[r2SCAN] Cu₉Mg₂Nd (space group P6₃/mmc): mean Bader basin volume (Nd) = 18.6 Å³, mean Bader basin volume (Mg) = 6.4 Å³, mean Bader basin volume (Cu) = 15.9 Å³
[r2SCAN] AlNiCoMn (space group F4̄3m): mean Bader basin volume (Mn) = 10.8 Å³, mean Bader basin volume (Co) = 15.1 Å³, mean Bader basin volume (Ni) = 15.4 Å³, mean Bader basin volume (Al) = 5.9 Å³
[r2SCAN+U+rVV10] V₂RbCsCl₈ (space group R3̄): mean electron effective mass = 18.00 m_e
[r2SCAN] Au₃Ag₈ (space group C2/m): interband ε2 (3 eV) = 2.9, interband ε2 (5 eV) = 4.3
[r2SCAN shifted to the HSE06 gap with spin–orbit coupling] ZnTe (space group P4₂/mnm): refractive index at 589 nm (across c) = 2.98, refractive index at 589 nm (along c) = 2.94; vs lab value: ZnTe (F-43m): refractive index 2.79 (at 1064 nm); ZnTe (cubic, point group -43m, F-43m): refractive index 2.93 (single crystal, at 690 nm)
[r2SCAN] ordered Mg₀.₆₂₅Zn₀.₃₇₅ (space group C2/m): interband ε2 (0.5 eV) = 209, interband ε2 (0.75 eV) = 124, interband ε2 (1 eV) = 67, interband ε2 (1.25 eV) = 40, interband ε2 (1.5 eV) = 26, interband ε2 (2 eV) = 13
[r2SCAN+U shifted to the HSE06 gap] CrPO4·H2O (space group C2/c): refractive index at long wavelengths = 1.76, electronic permittivity = 3.08, refractive index at 589 nm = 1.78, birefringence at long wavelengths = 0.124, birefringence at 589 nm = 0.131, Abbe number = 43
[r2SCAN+U] cubic MnZrF6 (space group Fm-3m): density = 3.08 g/cm³; vs lab value: density 3.177 g/cm³ (cubic, ordered ReO3 type, X-ray density)
[r2SCAN] Ti3V13 (space group Amm2): mean Bader charge (Ti) = 0.73 e, mean Bader charge (V) = -0.17 e
[r2SCAN] Au₂Ba₆As (space group Pnnm): states at the Fermi level = 0.82 per eV per atom
[r2SCAN] In₂Au₉La₃ (space group Immm): width of hyperbolic range = 0.00 eV, mean interband ε2 from 800 to 2500 nm = 49
[r2SCAN+rVV10] LaInBr4 (space group R-3m): electron mass (in the ab plane) = 36 m_e